DFT results

MgNi6Ga (P4/mmm), on the lattice of MgPt6Ga; TASK; density of states within about 0.2 eV of the Fermi level: 0.884 states/eV per atom; spin polarisation near the Fermi level: -72.01 %; largest spin moment on one atom: 0.588 μB
Sc5MnPd4 (P4/mmm); r²SCAN+SOC; density of states within about 0.2 eV of the Fermi level: 0.777 states/eV per atom; largest spin moment on one atom: 3.761 μB; largest orbital moment on one atom, in size: 0.007 μB